Computed values

## Be2CuGaS4 (#121)
DFT-HSE06 results
theoretical bandgap: 3.40 eV

## BaCu2Pd3 (#191), (11-20)-oriented surface
DFT-PBEsol results
work function φ: 3.84 eV

## Mg2ScCr3S8 (R-3m)
DFT-HSE06 results
theoretical bandgap: 2.26 eV

## omega-tungsten diboride, (10-13)-oriented surface
DFT-r2SCAN results
E_surf: 2.50 J/m²